crystal & symmetry & method & volume [A^3/atom] \\
\hline
SnSiO4 & P63mc & r2SCAN & 22.3 \\
Y2IrNi intermetallic & Amm2 & PBEsol & 20.2 \\
Cu4Cd2Si2Te3Se5 & Cm & r2SCAN & 24.9 \\
cerium tin sulfide (Ce3SnS8) & Pm-3m & r2SCAN & 23.3 \\